{"formula": "α-Ga4GeO8", "sg": "C2/m", "case": "neutral O vacancy (next to 1 Ga and 2 Ge), 26-atom cell, from the pure elements", "xc": "PBE", "formation energy E_f [eV]": 3.99}
{"formula": "calcite-type cobaltous carbonate", "xc": "mBJ", "remark": "not the ground state", "largest on-site spin moment [μ_B]": 2.821}
{"formula": "hcp rhenium", "case": "(11-20) face, 4.1 Å thick film", "xc": "r²SCAN", "work function Φ [eV]": 4.44, "experiment": "work function = 5.08 eV (single crystal, (11-20) face, clean surface, field emission)"}
{"formula": "GeSi2", "sg": "C2/m", "case": "(001) face, 22.5 Å film with H-terminated surfaces", "xc": "HSE06@PBE", "EA [eV]": 3.52}